At the PBEsol level, ordered Co2Si0.75Ge0.25 (Pm, No. 6) (ε_[010] = -3%, uniaxial) shows a net spin moment of 0.12 μB per atom.